{"formula": "O vacancy with 2 added H near the a-HfO₂/a-SiO₂ interface (model 2)", "case": "1.0 angstroms inside the HfO₂ (amorphous) from interface 1", "xc": "DFT (r2SCAN)", "remark": "one site in one model; shallow levels aren't counted; the passivant doesn't stay bonded at the defect; a nearby site is lower; a lower state of another sort isn't counted", "stable charge state q at EF = EV (amorphous HfO₂) [e]": 4, "equilibrium defect charge in the n-type limit, EF = EC of amorphous HfO₂ [e]": 0.00}
{"formula": "an O vacancy near the interface of amorphous HfO2 on amorphous Al2O3", "case": "5.0 Å into the amorphous Al2O3 from interface 1", "xc": "HISS", "remark": "one site in one model; shallow levels aren't counted; includes a wider rearrangement of the stack; a lower state of another sort isn't counted; a lower structure may be missing", "stable charge state q at EF = EV (amorphous HfO₂) [e]": 2, "equilibrium defect charge in the n-type limit, EF = EC of amorphous HfO₂ [e]": 0.00}